Task: estimate the PBEsol result for CuInSSe [I212121].
Answer: softest optical mode frequency at q = 0 (negative if unstable) 61.76 1/cm

Q: What does r2SCAN give for Zn₂CdBe₂Te₅ [R3m, #160]?
A: The softest optical mode frequency at q = 0 (negative if unstable) is 28.72 1/cm, the average ε_∞ is 7.418 and the zero-frequency electronic refractive index (directional average) is 2.724.

Q: What does MACE-MPA-0 (machine-learned potential) give for omega-phase titanium?
A: The softest optical mode frequency at q = 0 (negative if unstable) is 86.34 1/cm.

Q: What does PBEsol give for Al₄In₃P₇ [R3m, #160] (+3.6% [11̄00] uniaxial strain)?
A: The softest optical mode frequency at q = 0 (negative if unstable) is 36.16 1/cm, the average ε_∞ is 9.450 and the zero-frequency electronic refractive index (directional average) is 3.074.

Task: estimate the SevenNet-l3i5 (machine-learned potential) result for Ti2MoPt [Fm-3m].
Answer: softest optical mode frequency at q = 0 (negative if unstable) 109.5 1/cm

Task: estimate the HSE06 result for Ag₄TiMg [Cmmm, #65].
Answer: softest optical mode frequency at q = 0 (negative if unstable) 30.16 1/cm

Task: estimate the PBEsol result for NiCo₅Pt₂Ge₄ [Fmm2, #42].
Answer: softest optical mode frequency at q = 0 (negative if unstable) 50.12 1/cm

Task: estimate the r2SCAN result for Cu3AsTe4 [I-42m].
Answer: softest optical mode frequency at q = 0 (negative if unstable) 57.06 1/cm

Q: What does PET-OMat-S (machine-learned potential) give for CuLiS [P6₃/mmc, #194]?
A: The softest optical mode frequency at q = 0 (negative if unstable) is 43.21 1/cm.

Task: estimate the PBEsol result for WZn₂CaO₆ [R3, #146].
Answer: softest optical mode frequency at q = 0 (negative if unstable) 79.04 1/cm, average ε_∞ 4.976, zero-frequency electronic refractive index (directional average) 2.231 and optical birefringence (extraordinary minus ordinary) -0.044

Q: What does Stillinger-Weber (force field) give for Cd3TeS2 [C2] (remark: doubtful)?
A: The softest optical mode frequency at q = 0 (negative if unstable) is 34.42 1/cm.

Q: What does r2SCAN give for Zr2Te3SeCl4 [Cm]?
A: The softest optical mode frequency at q = 0 (negative if unstable) is 55.06 1/cm.